DFT results

crystal & symmetry & case & experiment & method & remark & result \\
\hline
Ba2PtCuSb2 & P-6m2 & Sn_Sb (next to 3 Pt), 1 in every 8 substituted & - & HISS & - & electronic density of states near the Fermi level (within about 0.4 eV) 0.280 states/eV per atom \\
EuRu2Si2 & I4/mmm & - & - & PBEsol+SOC & - & net spin moment 1.4 μB/atom \\
Rb2AgNbS4 & Fddd & (010) slab, 13.5 Å thin film & - & HISS+SOC & - & calculated min. direct gap 3.022 eV \\
LaOAt & - & neutral V_At in a sheet, 24 atoms/cell & - & r2SCAN & doubtful & electron affinity (EA) 2.9 eV \\
MgCdAgInS4 & Cm & - & - & LMBJ & doubtful & harmonic mean of the directional hole effective masses 1.234 m0 \\
TiMoAl6 & P4/mmm & Si_Al (next to 8 Al and 4 Ti), 1 in every 24 substituted & - & SevenNet-l3i5 (machine-learned potential) & - & substitutional energy 0.0 eV \\
Hg6SSe2Te3 & P1 & I_Te (site 1 of 3), 1 in every 9 substituted & - & optB88-vdW & doubtful: it includes the strain energy of another functional's geometry & substitutional energy -0.6 eV \\
In2GaAlO6 & P1 & - & - & MACE-MPA-0 (machine-learned potential) & - & volume 12 A^3/atom \\
lime (CaO) & - & Ge_O, doped with 12.5% germanium & undoped CaO (NaCl type, Fm-3m): band gap 7.0 eV (approximate value) & HSE06 & doubtful & calculated max. energy gap near E_F 1.031 eV \\
BiSbS2I2 & Pmn21 & sheet, 1 layer & - & rev-vdW-DF2 & doubtful: the k-points may have missed a band edge, or a crossing of bands & ionization energy 5.8 eV \\
Ca2HgSn & Fm-3m & (110) surface, 8.0 Å film & - & rev-vdW-DF2 & doubtful: it includes the strain energy of another functional's geometry & surface energy 0.7 J/m2 \\
Hf3PtAl3Ge2 & P-62m & (10-10) slab, 5.9 Å thin film & - & r2SCAN+SOC & doubtful: it includes the strain energy of another functional's geometry & surface energy 1.4 J/m2 \\
Ir2RhCo3 & P3m1 & - & - & r2SCAN & - & electronic density of states near the Fermi level (within about 0.2 eV) 0.935 states/eV per atom; degree of spin polarisation around E_F -34.62 %; modulus of rigidity (Hill average) 142.9 GPa; VRH Young's modulus 361.4 GPa; C11 518.0 GPa; C12 161.6 GPa \\
Ca3SiO4Br2 & P-1 & (010) slab, 14.6 Å thin film & - & r2SCAN & - & calculated E_g 4.7 eV \\
Cr2Rh2C & - & slab cut parallel to the (10-11) plane, ~9 Å thick, indexed on the ordered crystal's axes, outermost Cr replaced by Fe & - & PBEsol & - & electronic density of states near the Fermi level (within about 0.2 eV) 0.956 states/eV per atom; degree of spin polarisation around E_F -7.88 %; largest local spin magnetic moment μ_spin 1.974 μB \\
ordered YTe0.5S0.5 & P63/mmc & Se_S, 1 in every 8 substituted & - & r2SCAN & - & electronic density of states near the Fermi level (within about 0.4 eV) 0.326 states/eV per atom \\
Sr3Au2Sn2 & C2/m & - & - & optB88-vdW & - & electronic density of states near the Fermi level (within about 0.2 eV) 0.457 states/eV per atom \\
MnFe6Co & I4/mmm & - & - & PBEsol+DMFT & - & maximum dynamically screened moment of a d shell in the paramagnetic state 2.141 μB; largest unscreened (instantaneous) d-shell local moment 2.805 μB \\
ZrNi2Sn & P63/mmc & (10-10) slab, 7.3 Å thin film & - & HSEsol & doubtful: it includes the strain energy of another functional's geometry & surface energy 2.3 J/m2 \\
CaTiF6 & Fm-3m & (110) surface, 11.6 Å film & - & r2SCAN & - & surface energy 0.6 J/m2 \\
Ca6S5 & C2/m & - & - & SOGGA & - & volume 24 A^3/atom \\
Y4Si3GeO14 & P21 & - & - & LAK & doubtful: it includes the strain energy of another functional's geometry & energy of mixing ΔE_mix (reference states: Y2Ge2O7 and Y2Si2O7, both in space group P43212) 2.903 meV atom⁻¹ \\
filled skutterudite EuFe4P12 & - & Co_Fe, 1 in every 8 substituted & - & r2SCAN & - & electronic density of states near the Fermi level (within about 0.4 eV) 0.356 states/eV per atom; degree of spin polarisation around E_F 55.97 %; net spin magnetic moment per cell 11.57 μB; largest local spin magnetic moment μ_spin 6.320 μB \\
AcHO2 & P21/m & (100) surface, 8.7 Å film & - & r2SCAN+D3(BJ)-ATM & - & electron affinity (EA) 1.2 eV \\